Simulation summary

compound & symmetry & system & functional & remark & result \\
\hline
SnSi6C2Ge5 & R3m & - & GFN1-xTB (tight binding) & - & electronic DOS in a window of about ±0.4 eV centered on the Fermi energy 0.112 states/eV per atom \\
Sc4IrPt2Zn & R-3m & neutral Sc-on-Pt antisite, 32-atom cell, from the pure elements & vdW-DF3-opt2 & doubtful: it includes the strain energy of another functional's geometry & energy of formation 3.08 eV \\
Ga$_2$Zr$_5$Sb & #69 & neutral Ga self-interstitial, supercell size: 32 atoms, reference: pure elements & MACE-MPA-0 (machine-learned potential) & - & energy of formation 1.49 eV \\
Cu$_3$Zr & #12 & neutral Cu-on-Zr antisite defect (20-fold site), 36-atom host supercell, Zr-rich regime & DFT-HSE06 & doubtful: it includes the strain energy of another functional's geometry & energy of formation 1.14 eV \\
ZnCa$_4$O$_5$ & #79 & - & r2SCAN+rVV10 & - & volume 12.9 Å³/atom \\
LaPdPb & P-62m & (10-10) surface, 20.1 Å film & DFT-HSE06 & - & electronic DOS in a window of about ±0.2 eV centered on the Fermi energy 0.387 states/eV per atom \\
Zn$_2$MgTe$_3$ & #9 & I dopant on a Te site (site 3 of 3), 1-in-18 replacement & DFT-r2SCAN & - & substitutional energy 1.60 eV \\
CaZnIn & P-62m & - & vdW-DF2 & doubtful: it includes the strain energy of another functional's geometry & ΔH$_f$ -0.27 eV/atom \\